We ran r2SCAN on a neutral missing N atom in KB4CN3 (Pmm2) (N-rich) and found that its ΔEf is 7.07 eV.